DFT results

Pb₂SnTa₉ (space group C2/m, No. 12) by HSE06 -> mean density of states in a window of roughly ±0.4 eV centred on E_F 0.501 states/eV per atom
NiPt₂Ir (space group Pmmm, No. 47) by HSE06 -> mean density of states in a window of roughly ±0.2 eV centred on E_F 0.419 states/eV per atom, spin polarisation of the electronic states near the Fermi level -22.29 %, maximum local spin moment 1.422 μB
HgGe2Sn2Te5 (space group Imm2) by v2-sregTM -> mean density of states in a window of roughly ±0.2 eV centred on E_F 0.283 states/eV per atom
IrGe (space group P2₁3, No. 198) by HSE06 -> lowest optical-branch frequency at the BZ center (negative for an imaginary mode) 97.61 cm^-1
BaAl2B2O7 (space group R32) by PBEsol -> E_f -2.55 eV per atom
Bi₆Zr₂HfCa₃ (space group C2/m, No. 12) by r²SCAN -> average bond length from Zr to its 6 closest atoms 3.021 Å, average bond length from Hf to its 6 closest atoms 3.000 Å
Ag4CaSb2 (space group R-3m) by r²SCAN+rVV10 -> volume 21.9 Å³ per atom
SbGa₃P₂As₂ (space group P3m1, No. 156), at a pressure of 4 GPa by MGGAC -> mean density of states in a window of roughly ±0.2 eV centred on E_F 0.251 states/eV per atom